Calculated properties

| formula | symmetry | case | method | result |
|---|---|---|---|---|
| CsScS₂ | P6₃/mmc, hexagonal | - | PET-OMAD-S (machine-learned potential) | V/N 24.7 Å³/atom |
| CoPtF6 | R-3 | (10-10) surface, 5.8 Å film | HISS | theoretical band-gap energy 1.23 eV |
| Sc3Ir2Co | P-3m1 | - | MACE-MPA-0 (machine-learned potential) | elastic constant C44 68.60 GPa; Poisson's ratio (Voigt–Reuss–Hill average) 0.302; polycrystalline longitudinal elastic wave velocity vl 4.990 km s⁻¹; transverse acoustic velocity vT in polycrystalline form 2.657 km s⁻¹; θD from elastic constants 347.8 K |
| TiIr₂Co₃Al₂ | P4̄m2, tetragonal | - | r2SCAN+rVV10 | average DOS within approximately ±0.4 eV of the Fermi level 0.429 states/eV per atom; spin polarisation near the Fermi level -11.69 %; largest local spin magnetic moment μ_spin 2.046 μB |